Computed values

2H-MoS2 (P63/mmc), N on S's site next to interstitial H, 2H polytype, at the measured lattice, charge 0, atom: N with 1 H at 1.02 Å and 3 Mo at 2.09 Å, part of the defect
functional: r²SCAN ΔSCF
remark: such values missed their lab check
N 1s BE shift referenced to the nitrogen-on-sulfur defect with charge -1: 1.73 eV
initial-state contribution to the N 1s core-level shift relative to substitutional N on the S site in charge state -1: 1.20 eV
final-state screening term in ΔEB(N 1s) relative to N_S(q = -1): 0.53 eV